First-principles data

At the r²SCAN level, La2Al3Sn (Pmm2, no. 25) shows a lowest plasma frequency of any direction of 2.88 eV, a highest plasma frequency of any direction of 3.62 eV, a plasma frequency along a of 2.88 eV, a plasma frequency along b of 3.62 eV, a plasma frequency along c of 3.38 eV and a root-mean-square Fermi velocity of 5.20 10⁵ m/s. According to r2SCAN+rVV10, AgCdAlTe3 (I-42d, no. 122) has a volume of 31.6 Å³/atom. According to phonons alone in r2SCAN, at 300 K, RhGe (Pnma) has a mean free path of electrons at 300 K in r2SCAN, with any correction for spin-orbit coupling of 3.6 nm and a phonon-limited resistivity at 300 K in r2SCAN, with any correction for spin-orbit coupling of 41.29 μΩ cm. According to HSE, La3AlO6 (R-3, no. 148) has a calculated least direct gap of 5.43 eV, a density of 5.88 g/cm³ and an energy above competing phases of 164 meV/atom. According to r²SCAN, GeSb12O20 (I23, no. 197) (remark: without LO-TO splitting) has a highest zone-center phonon frequency of 705 cm-1. According to phonons at Γ and the response to a field (r2SCAN+rVV10), CuHg2AlTe4 (I-4, no. 82) (temperature: 900, bands: hse06, carriers: electrons, doping: 19) has a static permittivity, as AMSET was given it of 16.9 and a polar phonon's effective energy of 12 meV. At the r²SCAN level, YCo2Ga3 (Cmcm) (wavelength: 633, thickness: 10) shows a yellowness b* of 4, a chroma C* of 4, a share of sunlight that a flat surface absorbs of 46 %, a transmittance of daylight through a film 10 nm thick of 32 %, a width of the hyperbolic range of photon energy of 0.00 eV and a contrast of the reflectance between polarisations at 633 nm of 18 points. According to Boltzmann equation in r2SCAN, CuAu-ordered CuInS2 (P-4m2, no. 115) (temperature: 300) has a mean lattice thermal conductivity in r2SCAN at 300 K of 9.58 W/(m K), a lattice thermal conductivity in its worst direction at 300 K by the Boltzmann equation in r2SCAN of 8.62 W/(m K), a ratio of the best direction's lattice thermal conductivity to the worst's at 300 K by the Boltzmann equation in r2SCAN of 1.17, a mean width of the phonons, as a share of their frequency, at 300 K by the Boltzmann equation in r2SCAN of 1.79 % and a share of the lattice thermal conductivity that is tunnelling between modes at 300 K by the Boltzmann equation in r2SCAN of 0.67 %. In the lab, CuInS2 (chalcopyrite, I-42d) shows a thermal conductivity of 0.037 W/(cm K). According to r²SCAN, a (001) slab of Y2Co3Al9 (Cmcm, no. 63) (spin-restricted) has a surface energy of 1.75 J/m2. According to r²SCAN, Cd2TeS (P-4m2, no. 115) has an electronic permittivity by r2SCAN of 6.67. According to DD-r2SCANH with spin-orbit coupling, anosovite-type Ta3N5 has a calculated band gap of 2.27 eV. According to linear response in r2SCAN, Ni4CuAl3 (P4/mmm, no. 123) has an electron-phonon coupling λ of 0.24. At the AMSET without the carriers' screening of phonons (r2SCAN's bands fitted to HSE06's, with spin-orbit coupling) level, InTe (P63/mmc) shows a Seebeck coefficient with 10¹⁹ holes per cm³ at 600 K by AMSET of 269 μV/K, a rate at which polar phonons scatter holes in the pure crystal at 600 K of 70.8 per ps and a share of polar phonons in the pure crystal's scattering of holes at 600 K of 88 %. At the HSE level, Sr3Ga2O6 (R-3) shows a volume of 16.2 Å³/atom. At the r²SCAN level, Zr6O2N (Pnnm, no. 58) shows a phonon-limited resistivity at 300 K of 68.1 μΩ cm. According to r2SCAN+U, Cu2ZnB2O6 (P21/c) has a shear modulus of 40 GPa and a Young's modulus of 104 GPa. According to r²SCAN, InCr3Tc2Se8 (R-3m, no. 166) has a largest atomic moment of 3.19 μB, a magnetisation of 0.00 T and a lead of parallel spins over the best other order of -49 meV per magnetic atom. At the r2SCAN+DMFT at 600 K with no U on the anions level, Ni2InNbO6 (R3, no. 146) shows a photon energy at which an insulator's absorption reaches 5 per μm by DMFT of 3.0 eV, a solar absorptance of an insulator's 200 nm film by DMFT of 7 %, an absorption coefficient at 633 nm by DMFT of 0.0 per μm, a reflectance at 633 nm by DMFT of 15 % and a gap of the paramagnet in DMFT's optics of 2.7 eV. According to Boltzmann equation in the hybrid HSE06, CuGeAsSe (Pmn21, no. 31) (temperature: 300) (remark: without scattering by electrons) has a mean lattice thermal conductivity in HSE06 at 300 K of 8.29 W/(m K), a lattice thermal conductivity in its worst direction at 300 K by the Boltzmann equation in HSE06 of 7.02 W/(m K) and a ratio of the best direction's lattice thermal conductivity to the worst's at 300 K by the Boltzmann equation in HSE06 of 1.35. According to r2SCANh, LaO(O2) (Cmcm, no. 63) has a calculated least direct gap of 1.42 eV, a calculated band gap with spin-orbit coupling of 1.36 eV, a density of 5.79 g/cm³ and an energy above competing phases of 96 meV/atom. According to r2SCAN+U, a (110) slab of BaY2NiO5 (Immm, no. 71) has a surface energy of 1.13 J/m2. At the r²SCAN level, Heusler ScAu2Al shows a ratio of the second-greatest to the greatest of the three principal plasma energies of 1, a share of sunlight that a flat surface absorbs of 36 %, a transmittance of daylight through a film 10 nm thick of 37 %, a plasmonic quality −ε1/ε2 at 633 nm of 0.79, a reflectance at 633 nm of 66 % and a contrast of the reflectance between polarisations at 633 nm of 0 points. According to ensemble Monte Carlo (on r2SCAN's valleys corrected by HSE06), HgZnO2 (R-3m, no. 166) (remark: with imaginary phonons left out) has a drift velocity of electrons at 100 kV/cm and 600 K of 0.76 10⁷ cm/s. According to r²SCAN, Fe2Co3Al (Cmmm, no. 65) has a net magnetic moment of 1.67 μB/atom.